Computed values

rearranged form of amorphous Al2O3 with OH, then modified (OH replaced by F: 5.4 per nm²), recoil ejection of AlF from the surface, kick along the outward normal to the group AlF as a whole, which has 2 Al-O and 2 Al-F bonds to the surface and whose Al lies 1.39 Å below the highest atom, 1.11 nm² cell at 0 K, one trajectory after a recoil of 12.31 eV, the departing fragment being the kicked atoms with any ligands that hung on them, less any that have broken away by r²SCAN molecular dynamics (remark: a learned potential made the glass) → kinetic energy of the leaving fragment in the normal direction, t = 103.99 fs 0.85 eV, kinetic energy of the leaving fragment in the normal direction, t = 139.99 fs 0.29 eV